Calculations on a surface C atom (bonded to 3 H and Si; 1.9 Å below the surface's top heavy atom; one of 2 alike) of α-cristobalite SiO2(101) with 2.4 OSiMe3 and 2.4 OH per nm² with r2SCAN ΔSCF on r2SCAN+rVV10 geometries (remark: its lab check passed, but had no case like this; one of several forms of this termination) yield a C 1s CEBE (vs. vacuum, calibrated to one measured line) of 288.60 eV.

Calculations on a C atom (bonded to 3 H and Pt) of intact adsorbed Pt(MeCp)Me3 on RuAl(110) (clean surface) (areal coverage of 1.00 per square nanometer) with RPBE ΔSCF on r2SCAN+rVV10 geometries (remark: its lab check passed, but had no case like this; partly dissociated, with a bond stretched by over 18%; at best metastable, as a reacted form is lower) yield a BE(C 1s) relative to the Fermi edge with single-line experimental calibration of 283.53 eV.

Calculations on a C atom (bonded to 2 H, O and C) of gaseous 2-dimethylaminoethanol (Hdmae) (free molecule) with RPBE ΔSCF on r2SCAN+rVV10 geometries yield a C 1s CEBE (vs. vacuum, calibrated to one measured line) of 291.86 eV and a XPS chemical shift of C 1s vs. C bonded to 4 H in CH4(g) of 1.02 eV.

Calculations on a C atom (in C2H6GaO; bonded to 2 H, C and Ga) of the adsorbed product of the step O-GaEt2* + H2O → O-GaEt(OH)* + C2H6 (earlier: GaEt3 binds at O-H and loses Et as C2H6) on amorphous InGaZnO4 with 6.9 OH per nm² (coverage 0.86 per nm²) with HSE06 ΔSCF on r2SCAN+rVV10 geometries (remark: its lab check passed, but had no case like this; one small patch, and a learned potential made the glass; the surface is metastable, as it has a lower form; the product may have lower forms) yield a C 1s core-level binding energy (CLBE, from the surface's pre-adsorption vacuum level, aligned to one measured peak) of 289.51 eV.

With PBEsol ΔSCF on r2SCAN+rVV10 geometries, we obtain for a C atom (bonded to 3 H and Al) of intact adsorbed AlMeCl2 on NH2/NH-terminated β-Si3N4(0001) with 6.0 NH2 nm⁻² and 6.0 NH nm⁻² (areal coverage of 0.67 per square nanometer) (remark: its lab check passed, but had no case like this) a C 1s core-level binding energy (CLBE, from the surface's pre-adsorption vacuum level, aligned to one measured peak) of 287.50 eV.

Calculations on a C atom (bonded to 2 O and C, and to N of the surface) of intact adsorbed acetic acid on bare, distorted (100) surface of cubic TaN (areal coverage of 0.65 per square nanometer) with r2SCAN ΔSCF on r2SCAN+rVV10 geometries (remark: its lab check passed, but had no case like this; the thin slab distorts; the surface is metastable, as it has a lower form; the slab is probably too thin, so it may be 0.4 eV off; at best metastable, as a reacted form is lower) yield a BE(C 1s) relative to the Fermi edge with single-line experimental calibration of 288.94 eV.

With PBEsol ΔSCF on r2SCAN+rVV10 geometries, we obtain for a C atom (bonded to 2 H, O and C; one of 4 alike) of intact adsorbed Si(OEt)4 on bare Ru(0001) (coverage 0.99 per nm²) (remark: its lab check passed, but had no case like this; the hole is probably overscreened in this small cell) a BE(C 1s) relative to the Fermi edge with single-line experimental calibration of 286.66 eV.

With r2SCAN ΔSCF on r2SCAN+rVV10 geometries, we obtain for a C atom (bonded to 2 H, O and C) of intact adsorbed EtOH on amorphous Al2O3 bearing 7.2 OH groups per square nanometer (areal coverage of 0.90 per square nanometer) (remark: one small patch, and a learned potential made the glass; the surface is metastable, as it has a lower form) a C 1s core-level binding energy (CLBE, from the surface's pre-adsorption vacuum level, aligned to one measured peak) of 292.65 eV.